According to PET-OMat-S+D3(BJ) (machine-learned potential), LiLa2RuO6 in P21/c (+2% uniaxial strain along [100]) has an energy relative to the unstrained structure of 1.948 meV per atom and an applied uniaxial stress (σ > 0 for tension) of 2.508 GPa.
According to PET-OMat-S (machine-learned potential), Fe2Sr2NaN3 in C2/c, monoclinic (ε_[100] = -1.5%, uniaxial) has an energy relative to the unstrained structure of 0.612 meV per atom and an applied uniaxial stress (σ > 0 for tension) of -0.790 GPa.
At the MACE-MPA-0 (machine-learned potential) level, 87R-SiC in R3m (+0.75% uniaxial strain along [1-100]) shows an energy relative to the unstrained structure of 0.752 meV per atom and an applied uniaxial stress (σ > 0 for tension) of 3.054 GPa.
At the DFT-PBEsol level, tetragonal zircon bismuth vanadate (uniaxial [001] strain of +2.25%, laterally clamped) shows an energy relative to the unstrained structure of 5.733 meV per atom and an applied uniaxial stress (σ > 0 for tension) of 5.812 GPa.
According to r²SCAN+rVV10, tritin tetroxide (Sn3O4) in P21/c, monoclinic (+1.5% (100) biaxial strain) has an energy relative to the unstrained structure of 3.352 meV per atom and an average in-plane normal stress (+ tensile, − compressive) of 2.437 GPa.
According to EAM (force field), Fe4MoTa in P-3m1, trigonal (biaxially strained by +2.4% in the (0001) plane, cell otherwise fixed) has an energy relative to the unstrained structure of 22.73 meV per atom and an average in-plane normal stress (+ tensile, − compressive) of 11.14 GPa.
According to PET-OMat-S+D3(BJ) (machine-learned potential), Al3Ga5Se7S in P3m1, trigonal (applied [11-20]–[0001] shear of +4.5%) has an energy relative to the unstrained structure of 1.109 meV per atom and a shear stress of 0.291 GPa.
At the PET-OMat-S (machine-learned potential) level, AlGa4Co5 in P4/mmm, tetragonal (uniaxial [110] strain of +1.5%, laterally clamped) shows an energy relative to the unstrained structure of 2.322 meV per atom and an applied uniaxial stress (σ > 0 for tension) of 4.091 GPa.
At the BEEF-vdW level, Pb6CdSnSe8 in P2/m (-1.5% uniaxial strain along [100]) shows an energy relative to the unstrained structure of 1.076 meV per atom and an applied uniaxial stress (σ > 0 for tension) of -0.740 GPa.
According to PET-MAD-S 1.6 (machine-learned potential), Ag5Pd4 in Immm, orthorhombic (-3% (100) biaxial strain) has an energy relative to the unstrained structure of 16.11 meV per atom and an average in-plane normal stress (+ tensile, − compressive) of -5.233 GPa.
At the PET-OMAD-S (machine-learned potential) level, copper germanate (CuGeO3) in P21/c, monoclinic (+3% (001) biaxial strain) shows an energy relative to the unstrained structure of 11.48 meV per atom and an average in-plane normal stress (+ tensile, − compressive) of 5.408 GPa.
At the MACE-MPA-0 (machine-learned potential) level, Sc4YN5 in R-3m, rhombohedral (ε_[1-100] = -2%, uniaxial) shows an energy relative to the unstrained structure of 5.487 meV per atom and an applied uniaxial stress (σ > 0 for tension) of -7.266 GPa.
At the DFT-r2SCAN level, Sr2Cu2ZrSe5 in C2/m (-1.5% uniaxial strain along [010]) shows an energy relative to the unstrained structure of 1.853 meV per atom and an applied uniaxial stress (σ > 0 for tension) of -1.618 GPa.
According to CHGNet 0.3.0 (machine-learned potential), hexagonal Gd2O2S in P-3m1 (+2.25% biaxial strain in the (11-20) plane) has an energy relative to the unstrained structure of 6.976 meV per atom and an average in-plane normal stress (+ tensile, − compressive) of 2.757 GPa.
According to MACE-MPA-0 (machine-learned potential), hexagonal-diamond germanium in P63/mmc, hexagonal (applied [0001]–[1-100] shear of +1.5%) has an energy relative to the unstrained structure of 0.688 meV per atom and a shear stress of 0.621 GPa.
At the SevenNet-0 (machine-learned potential) level, Ga4Mn in Im-3m, cubic (biaxially strained by +2% in the (110) plane, cell otherwise fixed) (remark: not the ground state) shows an energy relative to the unstrained structure of 8.688 meV per atom and an average in-plane normal stress (+ tensile, − compressive) of 3.677 GPa.